Within DFT-PBE, CoNiAl₂ (Imm2) is found to have a total magnetic moment per atom of 0.14 μB per atom.